{"formula": "4H-SiC", "sg": "P63mc", "case": "vacancy of Si next to interstitial O, on the hexagonal site of Si, net spin 1 μB at charge +1 and 0 μB at charge 0", "xc": "HISS", "remark": "the same atoms are lower as another defect; the spin is unsure; may be a broken-symmetry spin state; such values missed their lab check", "relaxation energy (charge +1, from the geometry of charge 0) [eV]": 0.75, "Huang Rhys factor (charge +1, from the geometry of charge 0)": 13, "effective phonon energy (charge +1, along the +1/0 configuration coordinate) [meV]": 55, "relaxation energy (charge 0, from the geometry of charge +1) [eV]": 1.42, "Huang Rhys factor (charge 0, from the geometry of charge +1)": 31, "effective phonon energy (charge 0, along the +1/0 configuration coordinate) [meV]": 44}
{"formula": "c-elemental silicon", "case": "silicon self-interstitial, net magnetization 1 μB (q = +1), 0 μB (q = 0), metastable geometry for q = 0", "xc": "HISS", "remark": "one charge is never the lowest (negative U); such values missed their lab check", "relaxation energy (charge +1, from the geometry of charge 0) [eV]": 0.45, "relaxation energy (charge 0, from the geometry of charge +1) [eV]": 0.23}